Simulation summary

Within DFT (LDA), 2H-CSi(101̄0) (P6₃mc, hexagonal) (hydrogen-terminated film, 21.4 Å thick) is found to have a calculated smallest direct gap of 2.739 eV. Experiment gives bulk CSi (cubic, F-43m) a smallest direct gap of 6.0 eV (300 K). Within DFT-PBEsol, HfO₄Sn(010) (Cmmm, orthorhombic) (thickness t = 6.9 Å) is found to have a calculated smallest direct gap of 2.543 eV.